Calculated properties

Au$_{3}$Ba$_{2}$O$_{6}$Sr in No. 12 / WC / density of states N(E) averaged over approximately E$_{F}$ ± 0.4 eV 1.041 states/eV per atom / mixing energy relative to BaAuO$_{2}$ and SrAuO$_{2}$ in the R-3m structure 0.920 meV per atom